- FeZn$_{15}$Sn$_{16}$Sb$_{16}$As$_{16}$ (space group #1), element: Fe: r²SCAN+rVV10 ⁵⁷Fe Δδ$_{IS}$ (max − min over sites) 0.00 mm/s, line separation of the ⁵⁷Fe quadrupole doublet 1.99 mm/s
- Fe2AlO6 (space group P321), element: Fe: r2SCAN ⁵⁷Fe Δδ$_{IS}$ (max − min over sites) 0.26 mm/s, line separation of the ⁵⁷Fe quadrupole doublet 1.25 mm/s
- FeIn3Al8Sb12 (space group P1), element: Fe: r²SCAN+rVV10 ⁵⁷Fe Δδ$_{IS}$ (max − min over sites) 0.00 mm/s, line separation of the ⁵⁷Fe quadrupole doublet 0.09 mm/s
- Ba$_3$Fe$_2$O$_6$ (space group #139), element: Fe: r²SCAN+rVV10 ⁵⁷Fe Δδ$_{IS}$ (max − min over sites) 0.00 mm/s, line separation of the ⁵⁷Fe quadrupole doublet 0.37 mm/s